Relaxed structures from a DFT study of a free-standing 0.65 nm diameter [10-10] nanowire of Pt2Al3 (P-3m1); 15 atoms per repeat

They can include metastable forms, forms that only their symmetry keeps from distorting, and reference structures, such as a clean host or a free molecule. Many lattices were held, and may come from another functional.

A wire (9 Al and 6 Pt atoms), relaxed in PBEsol:
15
Lattice="7.2889 0 0 0 16.6 0 0 -8.3 14.376" pbc="T F F"
Pt 2.758 4.147 5.135
Al 5.234 4.148 5.214
Al 1.082 2.455 5.606
Al 1.081 5.839 5.601
Pt 6.038 6.063 6.446
Pt 6.038 2.235 6.453
Al 3.551 2.62 6.992
Al 3.551 5.679 6.988
Al 7.123 4.151 7.585
Pt 1.249 2.227 8.076
Pt 1.248 6.075 8.071
Pt 4.777 4.151 8.703
Al 6.096 2.057 8.943
Al 6.093 6.249 8.934
Al 2.347 4.153 9.072

A wire (9 Al and 6 Pt atoms), relaxed in PBEsol:
15
Lattice="7.2889 0 0 0 16.6 0 0 -8.3 14.376" pbc="T F F"
Al 5.029 4.15 5.238
Al 1.145 2.172 5.542
Pt 2.575 4.15 5.451
Al 1.145 6.128 5.542
Pt 6.04 2.225 6.344
Pt 6.04 6.075 6.344
Al 3.644 2.62 7.188
Al 0 4.151 7.188
Al 3.644 5.68 7.188
Pt 1.249 2.225 8.032
Pt 1.249 6.075 8.032
Al 6.144 2.172 8.834
Al 6.144 6.128 8.834
Pt 4.714 4.15 8.925
Al 2.26 4.15 9.138

A wire (9 Al and 6 Pt atoms), relaxed in r2SCAN:
15
Lattice="7.2889 0 0 0 16.6 0 0 -8.3 14.376" pbc="T F F"
Pt 2.79 4.147 5.137
Al 5.261 4.147 5.209
Al 1.122 2.463 5.627
Al 1.122 5.832 5.623
Pt 6.053 2.221 6.406
Pt 6.052 6.077 6.4
Al 3.578 2.629 7.02
Al 3.578 5.67 7.016
Al 7.07 4.151 7.609
Pt 1.241 2.233 8.073
Pt 1.243 6.07 8.069
Pt 4.75 4.152 8.79
Al 6.05 2.033 8.886
Al 6.051 6.272 8.879
Al 2.306 4.152 9.078
